Calculated properties

Crystal; Case; Theory; Remark; Fermi level above the valence band edge [eV]; Rise of the absorption edge [eV]; Optical effective mass of the electrons [m_e]; Unscreened plasma energy [eV]
CdTe (F-43m) with Cl on 1.56% of the Te sites (2.3×10²⁰ cm⁻³); periodic array of neutral dopants, at the undoped r2SCAN+rVV10 lattice, no spin-orbit coupling; r2SCAN; the same calculation in HSE06 missed its lab check; 1.876; 0.741; 0.291; 1.03
ZnO (P63mc) with Bi on 2.78% of the Zn sites (1.2×10²¹ cm⁻³); periodic array of neutral dopants, at the undoped r2SCAN lattice, no spin-orbit coupling; r2SCAN; the same calculation in HSE06 missed its lab check; 2.499; 1.404; 0.516; 1.77